Calculations on a scandium substitutional on aluminum (ScAl) in corundum (Al2O3) (charge-state-specific ground-state geometry) with HSE06 (remark: the supercell may bias an open shell's anisotropy; not checked against measurements) yield a change in defect formation energy at -1.5% volumetric strain under hydrostatic deformation, charge state +1, Fermi level at the VBM of 230 meV, a change in defect formation energy at +1.5% volumetric strain under hydrostatic deformation, charge state +1, Fermi level at the VBM of -225 meV, a change in defect formation energy at -2% biaxial strain in the (001) plane for charge state +1, with the Fermi level at the VBM of 577 meV, a change in defect formation energy at +2% biaxial strain in the (001) plane for charge state +1, with the Fermi level at the VBM of -383 meV, a ΔE_form (-1% strain, uniaxial stress ∥ [100], q = +1, EF at VBM, most stable orientation) of 93 meV and a ΔE_form (+1% strain, uniaxial stress ∥ [100], q = +1, EF at VBM, most stable orientation) of -70 meV.
With HSE06, we obtain for the carbon-nitrogen pair (CO–NO) in polar orthorhombic HfO2 in No. 29 (charge-state-specific ground-state geometry) (remark: the supercell may bias an open shell's anisotropy; not checked against measurements) a change in defect formation energy at -1.5% volumetric strain under hydrostatic deformation, charge state 0 of 66 meV, a change in defect formation energy at +1.5% volumetric strain under hydrostatic deformation, charge state 0 of -68 meV, a ΔE_form (-2% biaxial strain, (001) plane, q = 0) of 650 meV, a ΔE_form (+2% biaxial strain, (001) plane, q = 0) of -616 meV, a strain-induced shift in formation energy for charge state q = 0, uniaxial stress along [100], ε = -1% of 128 meV and a strain-induced shift in formation energy for charge state q = 0, uniaxial stress along [100], ε = +1% of -128 meV.